DFT results

When a C<sub>B</sub> center in cubic BN in #216 (N<sub>defect</sub> = 1e20 cm^-3, charge state +1, free-carrier scattering omitted) is calculated with PBEsol (partly with r2SCAN force constants) + T-matrix and Boltzmann transport (remark: the same calculation in r2SCAN missed its lab check on dopants that give free carriers), the κ<sub>lat</sub> at 300 K with the defects modeled as pure mass disorder is 866 W/(m·K).
We ran HSE06 (partly with r2SCAN force constants) + T-matrix and Boltzmann transport on an As<sub>Ga</sub> center in beta-Ga<sub>2</sub>O<sub>3</sub> (Ga(oct) site, charge state 0, [defect] = 1 × 10²⁰ cm⁻³, directional average) (remark: the same calculation in r2SCAN missed its lab check) and found that its κ<sub>lat</sub> at 300 K with the defects modeled as pure mass disorder is 16.2 W/(m·K) and its LTC at 300 K with the defect modelled solely by changes in interatomic force constants is 14.6 W/(m·K).
We ran PBEsol (partly with r2SCAN force constants) + T-matrix and Boltzmann transport on Er on In's site in ZnInGaO4 in R3m (ordered model, neutral, 1e20 defects/cm³) (remark: the same calculation in r2SCAN missed its lab check; the real, disordered material conducts heat much less well) and found that its phonon thermal conductivity normal to the c-axis at 300 K is 22.9 W/(m·K) and its κ<sub>L</sub> ∥ c at 300 K is 17.3 W/(m·K).
We ran r2SCAN + T-matrix and Boltzmann transport on Ge on Be's site in wurtzite BeO in P63mc (charge +2, no free-carrier scattering, 1e20 defects/cm³, averaged over directions) (remark: this method missed its lab check on dopants that give free carriers; the defect's scattering is probably a little low) and found that its LTC at 300 K with the defect modelled solely by changes in interatomic force constants is 220 W/(m·K).
When a B<sub>i</sub> center in cubic In<sub>2</sub>O<sub>3</sub> (q = +3, no scattering by free electrons or holes) is calculated with r2SCAN + T-matrix and Boltzmann transport (remark: this method missed its lab check on dopants that give free carriers; the defect's scattering is probably a little low; rough, as it's largely extrapolated to long waves), the κ<sub>L</sub> at 300 K with 1 × 10²¹ defects/cm³ is 5.09 W/(m·K).
We ran r2SCAN + T-matrix and Boltzmann transport on a P<sub>O</sub> center in zincite (ZnO) (q = -1, defect density 1×10²⁰ cm⁻³, without phonon-carrier scattering, orientational average) (remark: this method missed its lab check on dopants that give free carriers; the defect's scattering is probably a little low; the change in the bonds probably reaches beyond the atoms calculated) and found that its LTC at 300 K with the defect modelled solely by changes in interatomic force constants is 35.2 W/(m·K).
We ran r2SCAN + T-matrix and Boltzmann transport on a B<sub>Sb</sub> center in cubic GaSb (N<sub>defect</sub> = 1e20 cm^-3, charge state -2, free-carrier scattering omitted) (remark: this method missed its lab check on dopants that give free carriers; the defect's scattering is probably a little low) and found that its lattice thermal conductivity κ<sub>L</sub> at 300 K for a boundary mean free path of 20 nm is 3.44 W/(m·K), its lattice thermal conductivity κ<sub>L</sub> at 300 K for a boundary mean free path of 100 nm is 7.02 W/(m·K) and its lattice thermal conductivity κ<sub>L</sub> at 300 K for a boundary mean free path of 1000 nm is 14.2 W/(m·K).
When a H<sub>N</sub> center in β-Si<sub>3</sub>N<sub>4</sub> (+2 charged defects on the threefold-axis N site (2c), 1×10^20 per cm³, phonon scattering by free carriers not included, mean over crystal directions) is calculated with HSE06 (partly with r2SCAN force constants) + T-matrix and Boltzmann transport (remark: the same calculation in r2SCAN missed its lab check on dopants that give free carriers; the defect's scattering is probably a little low; this method makes the pure crystal's conductivity far too high; rough, as a distortion around the defect is nearly unstable), the LTC at 300 K with the defect modelled solely by changes in interatomic force constants is 93.3 W/(m·K).
When H on O's site in α-Al2O3 in R-3c (charge -1, H relaxed off the site, like an interstitial beside a vacancy, no free-carrier scattering, 1e20 defects/cm³, averaged over directions) is calculated with r2SCAN + T-matrix and Boltzmann transport (remark: this method missed its lab check on dopants that give free carriers; the defect's scattering is probably a little low), the LTC at 300 K with the defect modelled solely by changes in interatomic force constants is 29.0 W/(m·K).
When Sn on Ga's site in zinc-blende GaAs in F-43m (charge +1, no free-carrier scattering, 1e20 defects/cm³) is calculated with HSE06 (partly with r2SCAN force constants) + T-matrix and Boltzmann transport (remark: the same calculation in r2SCAN missed its lab check on dopants that give free carriers), the κ<sub>lat</sub> at 300 K with the defects modeled as pure mass disorder is 38.3 W/(m·K).
When F on O's site in monoclinic HfO2 in P21/c (threefold O site, charge -1, no free-carrier scattering, averaged over directions) is calculated with HSE06 (partly with r2SCAN force constants) + T-matrix and Boltzmann transport (remark: the same calculation in r2SCAN missed its lab check on dopants that give free carriers; the defect's scattering is probably a little low; the change in the bonds probably reaches beyond the atoms calculated; the host's anharmonic force constants fit less well than usual), the lattice thermal conductivity (LTC) with 1 × 10^17 defects/cm^3 at T = 300 K is 13.1 W/(m·K), the κ<sub>ph</sub> (T = 300 K, n<sub>def</sub> = 1 × 10¹⁸ cm⁻³) is 13.0 W/(m·K), the lattice thermal conductivity κ<sub>l</sub> (300 K, 1e19 defects/cm³) is 12.9 W/(m·K), the lattice heat conductivity for 1 × 10²⁰ defects per cubic centimetre at 300 K is 11.5 W/(m·K) and the κ<sub>L</sub> at 300 K with 1 × 10²¹ defects/cm³ is 7.20 W/(m·K).
We ran HSE06 (partly with r2SCAN force constants) + T-matrix and Boltzmann transport on a S<sub>P</sub> center in zinc-blende AlP in #216 (N<sub>defect</sub> = 1e20 cm^-3, charge state +1, free-carrier scattering omitted) (remark: the same calculation in r2SCAN missed its lab check on dopants that give free carriers; the defect's scattering is probably a little low) and found that its lattice thermal conductivity κ<sub>L</sub> at 300 K for a boundary mean free path of 20 nm is 13.4 W/(m·K), its lattice thermal conductivity κ<sub>L</sub> at 300 K for a boundary mean free path of 100 nm is 33.9 W/(m·K) and its lattice thermal conductivity κ<sub>L</sub> at 300 K for a boundary mean free path of 1000 nm is 68.6 W/(m·K).